Calculated properties

Compound & Space group & System & Method & Remark & Result \\
\hline
a-Ga-Zn-O (cation ratio Ga:Zn = 5:1) & - & Ga atom (bonded to 4 O at 1.83 to 1.86 Å), pristine, quenched model 8 & r2SCAN with semicore states & such values missed their lab check; a learned potential made the glass & ⁷¹Ga quadrupolar coupling constant C_Q 10.7 MHz \\
Si-O scission by OH⁻(aq) in SiF$_3$-OTi(OH)$_3$ (Ti silicate cluster) & - & with 3 extra explicit water molecules and 1 M etchant, via an associative route & ωB97M-V/SMD//B3LYP-D4 & this method missed its lab check; in ωB97M-V/SMD it lies below a neighboring minimum, so is no barrier from that side; includes the metal's uptake of water; the metal may hold too few waters; forms with a further bridge, which can be much lower, were left out & TS3 free energy referenced to the free reactants (H transfer, 25 °C) -46.1 kJ mol⁻¹ \\
4H-silicon carbide & P6$_3$mc, hexagonal & ($\mathrm{Ge_{Si}}$–$\mathrm{S_{C}}$) defect complex, hh configuration (C at an h site, Si at an h site), magnetic moment 1 μB in charge state +1 and 0 μB in charge state 0 & DFT-r2SCAN & the pair isn't bound at some charges & configuration coordinate displacement ΔQ for the +1/0 transition 1.15 amu^½ Å; largest atom displacement on changing charge state, +1/0 0.17 angstrom \\
β-ZrF4(100) with one added ZrF4 unit & - & ligand transfer F* + SnCl4 → Cl* + SnFCl3, which hands Cl to the added Zr atom (originally bonded to 6 F), 1.54 nm² cell & RPBE//r2SCAN+rVV10 & r2SCAN+rVV10 missed its lab check on barriers; a higher saddle may lie on the way; the saddle may be that of another motion & activation barrier relative to the adsorbed state -0.29 eV; transition-state energy relative to the separated reactants 1.02 eV; E$_a$,rev (from the adsorbed products) 0.09 eV; maximum energy climb along the path through desorption, from any state to a later one 1.31 eV \\
pre-reactive complex for gas-phase ligand exchange between MoI$_4$ and SiCl$_4$ to form MoClI$_3$ and SiCl$_3$I & - & in the S = 1 spin state & ωB97X-D3(BJ) & - & length of the Mo–I bond that is cleaved in the reaction 2.53 angstrom; Mayer bond order (MBO) of the Mo–I bond cleaved during the reaction 1.26; length of the Si–Cl bond that is cleaved in the reaction 2.02 angstrom; Mayer bond order (MBO) of the Si–Cl bond cleaved during the reaction 1.22; molybdenum–chlorine distance for the bond that the reaction forms 4.02 angstrom; Mayer bond order of the new Mo–Cl bond made by the reaction 0.02 \\
barium fluoride & Fm$\bar{3}$m, cubic & CaF2-type, under uniaxial tensile stress along [100] & DFT-PBEsol & past the first instability in r2SCAN & true tensile stress at 17.5% strain 13.2 GPa; true tensile stress at 20% strain 15.3 GPa; true tensile stress at 22.5% strain 17.3 GPa; true tensile stress at 25% strain 19.3 GPa; true tensile stress at 27.5% strain 21.2 GPa; true tensile stress at 30% strain 22.9 GPa \\
Sn$_5$Li$_2$ & P4/mbm, tetragonal & crystal structure from r2SCAN & DFT-HSE06 & - & (ρ₀λ)_a, constant mean free path 10.4 ×10⁻¹⁶ Ω m²; product of bulk resistivity and electron mean free path for current along c, with constant mean free path 9.95 ×10⁻¹⁶ Ω m²; ρλ product (constant mean free path, from the direction-averaged conductivity) 10.2 ×10⁻¹⁶ Ω m² \\
bare NiAl(110) & - & ordered monolayer of the amine C6H7N (R-NH2 → RNH2*, R = phenyl), 3.46 molecules per nm², 2 per cell & rev-vdW-DF2 & not checked against measurements & average reaction energy per adsorbate (uncoated surface and gas as reference, negative = favourable) -0.98 eV; reaction energy per unit area relative to the uncoated surface and gas-phase molecules (negative = favorable) -3.4 eV/nm²; bare-substrate work function 4.91 eV \\
a-Ga-Zn-O (cation ratio Ga:Zn = 1:2) & - & O atom (bonded to 1 Ga and 3 Zn; 3.63 Å from the defect) at interstitial H (charge -1; as a hydroxyl; nearest metals Ga at 2.4 Å, Zn at 2.5 Å, Zn at 2.5 Å, Zn at 2.7 Å and Zn at 2.7 Å) & LAK on r2SCAN geometries & such values missed their lab check; a learned potential made the glass; metals trap two of the electrons, and in HSE06 such forms are almost never as stable as charge +1; includes a lasting rearrangement of the glass & ¹⁷O quadrupole coupling constant (C_Q) 3.17 MHz \\
NH$_3$ adsorbed on Ir(111) precovered with 1.9 hfac per nm² & - & 1.61 nm² cell, hfac: hexafluoroacetylacetonate & rev-vdW-DF2 & - & d$_{min}$(N–Ir), adsorbate N to surface Ir 2.13 angstrom; N-H bond length of the adsorbed species 1.03 angstrom \\
A-type lanthanum(III) oxide & - & $\mathrm{Ge_{La}}$, M$_{tot}$ = 1 μ_B at q = 0, M$_{tot}$ = 0 μ_B at q = -1, metastable state at q = 0 & DFT-HSE06 & one charge is never the lowest (negative U); such values missed their lab check & ΔE$_{rel}$ at q = 0, initial geometry q = -1 1.24 eV; HR factor, q = 0, starting at the q = -1 geometry 35; effective mode energy in charge state 0, one-dimensional 0/-1 configuration coordinate 31 meV; ΔE$_{rel}$ at q = -1, initial geometry q = 0 1.33 eV; HR factor, q = -1, starting at the q = 0 geometry 38; effective mode energy in charge state -1, one-dimensional 0/-1 configuration coordinate 31 meV \\
polar orthorhombic (Pca21) Hf$_{0.25}$Zr$_{0.75}$O$_2$ with Si on 3.12% of the cation sites & - & cell and ions relaxed to zero stress, single Zr$_{24}$Hf$_7$SiO$_{64}$ SQS cell & DFT (LDA) & not checked against measurements & calculated bandgap (counting any defect levels) 3.88 eV \\